Within r²SCAN+rVV10, the 121Sb Mössbauer spectrum of Sr2Ag3InSb4 in P-4m2 is found to have a ⟨δ⟩ relative to InSb of -0.47 mm/s.
Within r²SCAN+rVV10, Sb-121 Moessbauer spectrometry of PtBa2Sb2 in C2/m is found to have a ⟨δ⟩ relative to InSb of 0.80 mm/s.
Sb-121 Moessbauer spectrometry of Pd12La2Sb7 in P-3 was studied in r2SCAN, where its ⟨δ⟩ relative to InSb equals 1.51 mm/s.
The 121Sb Mössbauer spectrum of Mn2PtAuSb2 in R3m was studied in r2SCAN, where its ⟨δ⟩ relative to InSb equals 0.50 mm/s.